First-principles data

Ni$_2$PtMn$_2$Pd$_2$ (space group Amm2, #38) by r2SCAN (remark: not the ground state) -> D(E) averaged from about 0.4 eV below to about 0.4 eV above E$_F$ 0.701 states/eV per atom, spin polarization P close to the Fermi level -47.70 %, largest single-site spin moment (m$_{max}$) 4.214 Bohr magnetons, mixing energy relative to Pd$_2$Pt$_3$Ni$_2$ and Pd$_2$Mn$_3$Ni$_2$ in the I4mm structure -177.3 meV per atom
AlInBSb$_3$ (space group Imm2, #44) by r2SCAN -> D(E) averaged from about 0.4 eV below to about 0.4 eV above E$_F$ 0.074 states/eV per atom, Hill shear modulus 32.93 GPa, Hill-averaged Young's modulus 83.41 GPa, Poisson's ratio (Voigt–Reuss–Hill average) 0.266, polycrystalline P-wave velocity 4.428 km s⁻¹, shear sound speed (polycrystalline) 2.499 km s⁻¹
ScHf3Al8 (space group P3m1), Sn substituting for Al (site 3 of 4), 1 in 24 by PBEsol -> D(E) averaged from about 0.4 eV below to about 0.4 eV above E$_F$ 0.399 states/eV per atom
Mn$_8$Nb$_3$Si (space group P3m1, #156), neutral V$_{Mn}$ (next to 6 Mn), supercell of 36 atoms by r2SCAN+rVV10 (remark: doubtful) -> D(E) averaged from about 0.4 eV below to about 0.4 eV above E$_F$ 0.849 states/eV per atom, spin polarization P close to the Fermi level -12.16 %, net μ$_{spin}$ per cell 27.63 Bohr magnetons, largest single-site spin moment (m$_{max}$) 3.061 Bohr magnetons
Ca2Pt4Ga3Al (space group P-4m2), neutral Ca vacancy, 30-atom cell by PBEsol -> D(E) averaged from about 0.4 eV below to about 0.4 eV above E$_F$ 0.406 states/eV per atom
Al$_2$Pd$_5$U (space group I4/mmm, #139) by optB86b-vdW -> D(E) averaged from about 0.4 eV below to about 0.4 eV above E$_F$ 0.905 states/eV per atom, spin polarization P close to the Fermi level 72.67 %, largest single-site spin moment (m$_{max}$) 2.046 Bohr magnetons
Al$_8$Mo$_3$ (space group C2/m, #12) by PBEsol (remark: doubtful: the average over energy may be far from the value at the Fermi level itself, and can even change the other way) -> D(E) averaged from about 0.4 eV below to about 0.4 eV above E$_F$ 0.198 states/eV per atom
SnAlZr$_{10}$Sb$_4$ (space group I422, #97), Cd$_{Sb}$, x_Cd = 12.5% by HSE06 -> D(E) averaged from about 0.4 eV below to about 0.4 eV above E$_F$ 0.528 states/eV per atom
Au$_3$PdHf$_2$ (space group P4mm, #99) by HISS -> D(E) averaged from about 0.4 eV below to about 0.4 eV above E$_F$ 0.170 states/eV per atom
Bi$_2$Pd$_6$Sr$_3$Sb (space group P$\bar{3}$m1, #164), neutral V$_{Pd}$, supercell of 36 atoms by GAM -> D(E) averaged from about 0.4 eV below to about 0.4 eV above E$_F$ 0.350 states/eV per atom
YbCsS$_2$ (space group P6$_3$/mmc, #194), Cl$_{S}$, substituted fraction x = 1/16 by r2SCAN (remark: doubtful) -> D(E) averaged from about 0.4 eV below to about 0.4 eV above E$_F$ 2.907 states/eV per atom
1T-PtSe$_2$ (space group P$\bar{3}$m1, #164), Mg$_{Pt}$, x_Mg = 5.56% by r2SCAN+D3(BJ) (remark: doubtful: the average over energy may be far from the value at the Fermi level itself, and can even change the other way) -> D(E) averaged from about 0.4 eV below to about 0.4 eV above E$_F$ 0.176 states/eV per atom
Ga$_3$Ca$_3$Si (space group P$\bar{1}$, #2) by HLE17 -> D(E) averaged from about 0.4 eV below to about 0.4 eV above E$_F$ 0.516 states/eV per atom
Al$_5$Ag$_2$Ni (space group R3m, #160), Au$_{Ag}$ (next to 6 Ag and 6 Al), substituted fraction x = 1/8 by r2SCAN+SOC -> D(E) averaged from about 0.4 eV below to about 0.4 eV above E$_F$ 0.403 states/eV per atom
V$_2$Ti$_3$CN$_4$ (space group I4mm, #107), neutral Vac$_{V}$ (next to 6 N), supercell of 50 atoms by HSE06 -> D(E) averaged from about 0.4 eV below to about 0.4 eV above E$_F$ 0.345 states/eV per atom
SrPdCuGe2 (space group I-4m2, #119) by LDA -> D(E) averaged from about 0.4 eV below to about 0.4 eV above E$_F$ 0.449 states/eV per atom
Ni$_7$Mo (space group Fm$\bar{3}$m, #225) by HSE06 -> D(E) averaged from about 0.4 eV below to about 0.4 eV above E$_F$ 0.438 states/eV per atom, spin polarization P close to the Fermi level 50.48 %, largest single-site spin moment (m$_{max}$) 1.254 Bohr magnetons
Ru3Co4Rh (space group Pmm2) by BEEF-vdW -> D(E) averaged from about 0.4 eV below to about 0.4 eV above E$_F$ 1.236 states/eV per atom, spin polarization P close to the Fermi level -9.07 %, largest single-site spin moment (m$_{max}$) 1.640 Bohr magnetons
CaNbIr2Zn (space group F222) by HSE06 -> D(E) averaged from about 0.4 eV below to about 0.4 eV above E$_F$ 0.383 states/eV per atom
Al$_3$FeSi$_2$ (space group I4cm, #108), neutral V$_{Fe}$, supercell of 24 atoms by PBEsol -> D(E) averaged from about 0.4 eV below to about 0.4 eV above E$_F$ 0.344 states/eV per atom
La3NiIr2Zn3 (space group P-62m) by MS-B86bl -> D(E) averaged from about 0.4 eV below to about 0.4 eV above E$_F$ 0.557 states/eV per atom, mixing energy relative to LaIrZn and LaNiZn in the P$\bar{6}$2m structure -15.09 meV per atom
AlZn$_3$Ag$_4$Ca$_2$ (space group C222, #21), Li$_{Zn}$ (8-fold site), substituted fraction x = 1/9 by PBEsol (remark: doubtful) -> D(E) averaged from about 0.4 eV below to about 0.4 eV above E$_F$ 0.422 states/eV per atom
CuCoLa$_2$C (space group P4/mmm, #123), neutral Co$_{C}$, supercell of 30 atoms by SOGGA11 -> D(E) averaged from about 0.4 eV below to about 0.4 eV above E$_F$ 0.694 states/eV per atom
L10 PtCo (space group P4/mmm, #123), Ca$_{Pt}$, substituted fraction x = 1/16 by HSE06 -> D(E) averaged from about 0.4 eV below to about 0.4 eV above E$_F$ 0.328 states/eV per atom, spin polarization P close to the Fermi level -41.64 %, net μ$_{spin}$ per cell 41.73 Bohr magnetons, largest single-site spin moment (m$_{max}$) 2.465 Bohr magnetons